Calculated properties

According to DFT (PBE), V9GaGe2 [Pmmm] has a lattice constant a of 4.769 Å, a lattice constant b of 4.773 Å and a lattice constant c of 14.33 Å.

At the PET-OMat-S (machine-learned potential) level, Ta5Ti2Ru7 [P4/mmm, no. 123] shows a volume of 15.6 Å³ per atom.

According to SevenNet-l3i5 (machine-learned potential), Ba2PbSnO6 [P4/mmm, no. 123] (remark: without LO-TO splitting) has a highest zone-center phonon frequency of 621 cm⁻¹.

At the optB88-vdW level, ZnMnTe2 [Pmmm, no. 47] shows a volume of 23.9 Å³ per atom.